Calculated properties

According to LAK with a full core hole on r2SCAN geometries, an O atom (of a hydroxyl; neighbours In at 2.15 Å (which has 5 O), In at 2.19 Å (6 O); H at 0.972 Å; 0.97 Å from the defect) at interstitial H (charge +1; as a hydroxyl; nearest metals Zn at 2.6 Å, In at 2.6 Å, In at 2.7 Å, Ga at 3.4 Å and Ga at 3.4 Å) in a-InGaZnO4 (cooling rate 270 K/ps) (remark: such values missed their lab check; a learned potential made the glass) has a shift of the onset of the O K-edge absorption (relative to the same atom without the defect) of 2.42 eV and a shift of the centroid of the O K-edge absorption (relative to the same atom without the defect) of 0.92 eV.

At the r2SCAN with a full core hole level, an O atom (of a hydroxyl; neighbours In at 2.19 Å (which has 6 O), In at 2.23 Å (6 O), In at 2.40 Å (5 O); H at 0.980 Å; 0.98 Å from the defect) at interstitial H (charge +1; as a hydroxyl; nearest metals In at 2.6 Å, In at 2.6 Å, In at 2.9 Å, In at 3.2 Å and Ga at 3.4 Å) in amorphous In-Ga oxide (In:Ga = 2:1) (remark: such values missed their lab check; a learned potential made the glass) shows a shift of the onset of the O K-edge absorption (relative to the same atom without the defect) of 1.75 eV and a shift of the centroid of the O K-edge absorption (relative to the same atom without the defect) of 0.50 eV.